Computed values

Q: What does r2SCAN give for hexagonal HfTa2As2Se in P-6m2, hexagonal?
A: The density is 11.76 g/cm³, the energy above competing phases is 158 meV/atom, the cohesive energy is 5.85 eV/atom and the states at Fermi level is 0.31 per eV per atom.

Task: estimate the r2SCAN+rVV10 result for orthorhombic ZnIn2SnP4 in Pmn2_1, orthorhombic.
Answer: density 4.67 g/cm³, energy above competing phases 12 meV/atom and cohesive energy 3.38 eV/atom